YCCl (C2/m): calculated and measured properties

Band gap
- calculated, r2SCAN meta-GGA: 0.00 eV
- calculated, r²SCAN+rVV10: 0.00 eV
- calculated, rev-vdW-DF2: 0.00 eV
- calculated, DFT (PBE): 0.00 eV
- measured: 0 eV (a metal, no gap)